Calculations on BrI (No. 63) with diffusion Monte Carlo on cohesion (with LDA's fixed nodes) yield a DMC cohesive energy of 1.35 eV/atom. With diffusion Monte Carlo on cohesion (with LDA's fixed nodes), we obtain for C$_3$Y$_4$ (No. 220) a DMC cohesive energy of 6.11 eV/atom. Calculations on low-cristobalite AlPO4 (C2221) with diffusion Monte Carlo on cohesion (with LDA's fixed nodes) yield a DMC cohesive energy of 5.89 eV/atom. With diffusion Monte Carlo on cohesion (with LDA's fixed nodes), we obtain for Si2ON2 (Cmc21) a DMC cohesive energy of 6.23 eV/atom. Calculations on CaMg$_2$Sb$_2$ (No. 164) with diffusion Monte Carlo on cohesion (with LDA's fixed nodes) yield a DMC cohesive energy of 2.92 eV/atom. With diffusion Monte Carlo on cohesion (with LDA's fixed nodes), we obtain for Ca3AlAs3 (Pnma) a DMC cohesive energy of 3.63 eV/atom. Calculations on cubic AsB with diffusion Monte Carlo on cohesion (with LDA's fixed nodes) yield a DMC cohesive energy of 4.64 eV/atom. Calculations on orthorhombic AsCa$_3$N with diffusion Monte Carlo on cohesion (with LDA's fixed nodes) yield a DMC cohesive energy of 3.89 eV/atom. Calculations on Y2Be2O5 (C2/c) with diffusion Monte Carlo on cohesion (with LDA's fixed nodes) yield a DMC cohesive energy of 6.71 eV/atom. Calculations on scheelite-type NaIO4 (I41/a) with diffusion Monte Carlo on cohesion (with LDA's fixed nodes) yield a DMC cohesive energy of 2.88 eV/atom. Calculations on BCaLiO$_3$ (No. 2) with diffusion Monte Carlo on cohesion (with LDA's fixed nodes) yield a DMC cohesive energy of 5.85 eV/atom. Calculations on wurtzite BeO with diffusion Monte Carlo on cohesion (with LDA's fixed nodes) yield a DMC cohesive energy of 6.12 eV/atom. As measured, BeO (P63mc) has a cohesive energy of 281 kcal/mol (atomization energy per formula unit).